First-principles data

Calculations on Li2SnF6 (space group P-31m) with r²SCAN yield an a-axis lattice constant of 4.924 angstrom, a c of 4.554 angstrom, a theoretical density of 4.282 g/cm3, an avg. NN distance rNN of 1.985 angstrom and a separation of the closest pair of atoms of 1.981 angstrom. In experiments on it, a = 4.95, c = 4.56 Å (α, Li2ZrF6 type, low-temperature phase). With PBE+D3(BJ), we obtain for a film, in (11-20) orientation, of ordered Cd0.5Zn0.5S (roughly 8 angstroms thick, using the ordered phase's crystallographic axes, outermost sulfur atoms replaced by tellurium) an ionisation energy of 5.76 eV. With PBEsol, we obtain for selenium replacing sulfur (SeS) in zirconium silicon sulfide (ZrSiS) (space group P4/nmm) (on 1 of 8 sublattice sites) (remark: doubtful: it includes the strain energy of another functional's geometry) an energy of substitution of 0.63 eV. Calculations on TiSn3S4Te4 (space group C2/m) with r²SCAN yield an a-axis lattice constant of 12.83 angstrom, a unit-cell parameter b of 8.564 angstrom, a c of 7.312 angstrom, a theoretical density of 5.169 g/cm3, an avg. NN distance rNN of 2.646 angstrom and a cell angle beta (conventional cell) of 123.5 deg.